Pb2ZrSnO6 [I4mm, No. 107] was studied in GGA-PBEsol, where its electron effective mass equals 0.32 m_e.

Pb3SSeTe [I4mm, No. 107] was studied in GGA-PBEsol (remark: doubtful: the gap is so narrow that the bands may be inverted), where its electron effective mass equals 0.46 m_e.

Within revPBE, TlNaCl2 [P4/mmm, No. 123] is found to have an electron effective mass of 0.60 m_e.

Within GGA-PBEsol, ScIn3O6 [R-3, No. 148] is found to have an electron effective mass of 0.23 m_e.

TiSn2S6 [P-3m1, No. 164] (under biaxial strain of +2.4% in the (0001) plane) was studied in LDA (remark: doubtful: the gap is so narrow that the bands may be inverted), where its electron effective mass equals 0.39 m_e.

Cs3BrI2 [C2/m, No. 12] ((010) in-plane biaxial strain of +3%, no out-of-plane cell relaxation) was studied in GGA-PBEsol, where its electron effective mass equals 0.29 m_e.

ScAl5N6 [C2/m, No. 12] was studied in GGA-PBEsol (remark: doubtful), where its electron effective mass equals 0.47 m_e.

Experimentally, unstrained SiC (alpha, wurtzite, P63mc) has an electron mass of 0.6 m_e (300 K). Within GFN1-xTB (tight binding), 8H-SiC [P63mc] (-3% uniaxial strain along [0001]) is found to have an electron effective mass of 0.54 m_e.

Within PBE+D3(BJ), ordered SnS1.75Se0.25 [Cm, No. 8] ([001] axis strained uniaxially by -1%) is found to have an electron effective mass of 0.37 m_e.

Within GGA-PBEsol, baddeleyite (ZrO2) is found to have an electron effective mass of 1.41 m_e.

Y3GaO6 [Cmc2_1, No. 36] ([001] axis strained uniaxially by +0.5%) was studied in GGA-PBEsol, where its electron effective mass equals 0.46 m_e.

Within GGA-PBEsol, Mg2Cd2Te3Se [C2] (-1.5% biaxial strain in the (001) plane) is found to have an electron effective mass of 0.13 m_e.